VTiZrN3 (P3m1), (11-20) in-plane biaxial strain of -1% by PBEsol => relative change in the (11-20) interplanar spacing 0.784 %
CuPt-ordered Ga2AsSb (R3m), (11-20) in-plane biaxial strain of +2.4% by PBEsol => relative change in the (11-20) interplanar spacing -1.298 %
GaAl5N6 (P31m), +1% biaxial strain in the (11-20) plane by PBE => relative change in the (11-20) interplanar spacing -0.586 %
AlCrNbC (P-6m2), (11-20) in-plane biaxial strain of +2.4% by r2SCAN => relative change in the (11-20) interplanar spacing -1.343 %
Ba2Ag2PBi (P-6m2), +1.5% biaxial strain in the (11-20) plane by PBEsol => relative change in the (11-20) interplanar spacing -1.089 %
Re3N (P-6m2), (11-20) in-plane biaxial strain of +2% by PBEsol => relative change in the (11-20) interplanar spacing -1.399 %
CrTiC2 (R-3m), (11-20) in-plane biaxial strain of +1.6% by PBEsol => relative change in the (11-20) interplanar spacing -0.929 %
SnSi6C7 (R3m), (11-20) in-plane biaxial strain of +2% by PBE => relative change in the (11-20) interplanar spacing -0.610 %